formula & symmetry & system & theory & remark & total magnetic moment per atom [μB/atom] \\
\hline
FePtNi2 & Pm & - & r2SCAN+rVV10 & - & 1.25 \\
PtNi$_4$Cu$_4$ & I4/mmm & (100) surface plane, 7.6-Å-thick slab & LDA & doubtful & 0.22 \\
cobalt(II) oxide & P6$_3$mc & (10$\bar{1}$0) surface plane, 9.3-Å-thick slab & PBEsol & not the ground state & 1.05 \\
Co$_2$Rh$_4$Ni$_5$ & P$\bar{1}$ & - & PBEsol & doubtful & 0.69 \\